DFT results

crystal  space group  system  functional  remark  formation energy from the elements [eV atom⁻¹]
Al3As2CuSe2  P-4m2  -  r²SCAN  -  -0.68
Al2CdTe4  P-42m  -  r²SCAN  -  -0.56
Ti3Pt2Si  P4/mmm  -  HSE  -  -0.86
CaSSeSr  R3m  -  r2SCAN+D3(BJ)-ATM  -  -2.45
Li2Nb2OSe3  P3m1  -  RPA@r2SCAN  -  -1.39
OPb2Se  I-42d  -  WC  -  -0.60
Sc2TiZn  P4/mmm  -  GGA-PBEsol  -  -0.13
AgBr6Ca2Li  R3  -  PET-MAD-S 1.6 (machine-learned potential)  -  -1.93
LiZnPSe4  I-4  -  LDA  -  -0.47
Al2In2NSb3  P3m1  -  r²SCAN  -  0.02
Mo3NbTa  I4mm  -  HSE  -  -0.18
PdSn  Pnma  -  HSE  -  -0.67
NbRh4Ta3  I4/mmm  -  GGA-PBEsol  -  -0.47
CuInPt2  I4/mmm  -  HSE  doubtful: it includes the strain energy of another functional's geometry  -0.54
AsRuTi  P-62m  -  GGA-PBEsol  -  -0.75
CMo4N4Ta  P3m1  -  rSCAN  doubtful: it includes the strain energy of another functional's geometry  -0.62
Ba2KOSb  P4/mmm  -  MS1  -  -1.57
Hg3S3SeTe2Zn3  Cm  -  PET-OMat-S (machine-learned potential)  -  -0.36
AlAuNb  I4mm  -  RPA@r2SCAN  -  -0.31
LiZr3  P63/mmc  -  HSE  -  0.32
AlTa2Zr3  Cmmm  -  r²SCAN  -  -0.04
CTa2Zr  Cmmm  -  RPA@r2SCAN  -  -0.48
GdHO  P4/nmm  -  HSE  -  -2.27
Sc2NaCuO4  R-3m  1 + 1 superlattice  vdW-DF-cx  -  -2.75
As2PS3Sc6  C2/m  -  r²SCAN  -  -1.93
Ta2NbCN2  Cm  -  HSE  -  -0.96
B2CoFe  Amm2  -  MACE-MPA-0 (machine-learned potential)  -  -0.35
Ge3S3SeTe2  P31m  -  rev-vdW-DF2  -  -0.13
C2CuK  P4/mmm  -  HSE  -  0.23
Pb4S3Se2Zn  R3m  -  r²SCAN  -  -0.63
C2SiZr  P3m1  -  GGA-PBEsol  -  -0.01
AsB5N3P  Amm2  -  LDA  doubtful: it includes the strain energy of another functional's geometry  -0.55